Computed values

InGaZnO₄ (amorphous, low density, 4.75 g/cm³), H atom (neighbours Zn at 1.63 Å (which has 2 O), In at 1.97 Å (5 O); nearest O at 2.86 and 2.88 Å) at an O vacancy holding one H (charge 0; as H on metal; the missing O was bonded to 2 In and 1 Zn; nearest metals Zn at 1.7 Å, In at 2.3 Å, In at 2.4 Å, Ga at 3.2 Å and Ga at 3.7 Å) | LAK on r²SCAN geometries (remark: not checked against measurements; a learned potential made the glass; this form is never the stable one in HSE06) | ¹H a_iso 92 MHz | principal value of A(¹H) with the smallest magnitude 87.0 MHz | intermediate-magnitude principal value of the ¹H hyperfine tensor 88.0 MHz | strongest principal hyperfine coupling to the hydrogen-1 nucleus 100 MHz
AlN (wurtzite), Si content 6.25% of cation sites, compensating cation vacancies 2.08% of cation sites, film orientation (0001), -1% biaxial strain, Al₄₄Si₃N₄₈ simulation cell, one quasi-random structure | LDA (remark: not checked against measurements) | c-axis longitudinal speed of sound under open-circuit conditions 11.09 km/s